Formula	Symmetry	Method	Remark	Alloy formation enthalpy from the P-3m1 parent compounds Na2LiRhH6 and Ag2LiRhH6 [meV/atom]
NaAgLiRhH6	#156	r2SCAN+D3(BJ)-ATM	doubtful: the cell and its end members may not have kept one structure	9.934